According to PBEsol ΔSCF on r²SCAN+rVV10 geometries, a surface Rh atom (bonded to 9 Rh, and to O of the adsorbate; 0.1 Å above the adsorbate-free surface's top heavy atom) beside reacted AlMe2(OiPr) (split into C4H10AlO (on Rh) and CH3 (on Rh)) on clean (111) surface of rhodium (coverage 1.01 × 10¹⁴ cm⁻²) (remark: its lab check passed, but had no case like this; other products may be lower) has a core-level Rh 3d5/2 binding energy (from the Fermi level, calibrated to one measured line) of 307.05 eV and a core-level Rh 3d5/2 binding-energy shift (relative to the substrate's own line) of -0.16 eV.